First-principles data

## beta-Ga$_2$O$_3$ in #12, C-on-O substitution ($\mathrm{C_{O}}$), 4-fold Ga-coordinated O site, mean distance 2.01 Å, total magnetic moment 1 μB for q = -1 and 0 μB for q = -2, metastable configuration for q = -1
HISS results
remark: this method missed its lab check
E(-1/-2) - E$_{VBM}$: 3.98 eV
E$_{CBM}$ - E(-1/-2): 1.41 eV

## monoclinic Al$_3$N$_4$Y in #8, Ta-on-Al substitution ($\mathrm{Ta_{Al}}$), ordered compound, not a random alloy, Wyckoff site 2a, 4 × N at d$_{avg}$ = 1.95 Å
G₀W₀@r²SCAN + r²SCAN relaxation energies results
remark: spin-orbit coupling matters here, and is left out; less sure for a partly filled d or f shell; the host's gap may be too narrow; not converged with the cell's size; not checked against measurements
E(+2/+1) - E$_{VBM}$: 2.97 eV
E(+1/0) - E$_{VBM}$: 3.43 eV

## AlSb in F-43m, Mn on Al's site
r²SCAN+rVV10 with HSE06 band edges results
remark: spin-orbit coupling matters here, and is left out; less sure for a partly filled d or f shell; this method missed its lab check
E(0/-1) - E$_{VBM}$: 0.24 eV
E$_{CBM}$ - E(0/-1): 1.52 eV

## carbon interstitial embedded in the layer of an unsupported 2H-WSe$_2$ monolayer
HSE results
remark: the same atoms are lower as another defect; such values missed their lab check
E(+1/0) - E$_{VBM}$: -0.08 eV
E$_{CBM}$ - E(+1/0): 2.16 eV
absolute (+1/0) transition level (vacuum level = 0): -5.56 eV

## monoclinic ZrO2 in P21/c, F on O's site, in its lowest form at each charge
HSEsol results
remark: not checked against measurements
E(+1/0) - E$_{VBM}$: 5.12 eV
∂(ε(+1/0) − E$_{VBM}$)/∂P: 23 meV/GPa
pressure dependence of the (+1/0) level depth below E$_C$, d(E$_C$ − E$_T$)/dP: -16 meV/GPa

## interstitial Fe inside the layer in free-standing monolayer 2H-MoTe2
HSE results
remark: the defect holds the carrier little better than the perfect sheet does; such values missed their lab check
E(-1/-2) - E$_{VBM}$: 1.88 eV
E$_{CBM}$ - E(-1/-2): -0.31 eV
absolute (-1/-2) transition level (vacuum level = 0): -3.33 eV

## InGaZnO4 in P2/m, Ag on Ga's site, with its cations ordered, net spin 0 μB at charge 0 and 1 μB at charge -1
DD-r²SCAN results
E(0/-1) - E$_{VBM}$: 1.89 eV
E$_{CBM}$ - E(0/-1): 2.19 eV

## 3R-MoS$_2$, Ti interstitial ($\mathrm{Ti_{i}}$)
r²SCAN+rVV10 with HSE06 band edges results
remark: a lower state may be missing; a charge may not be stable; less sure for a partly filled d or f shell
E(+1/0) - E$_{VBM}$: 1.23 eV
E$_{CBM}$ - E(+1/0): 0.19 eV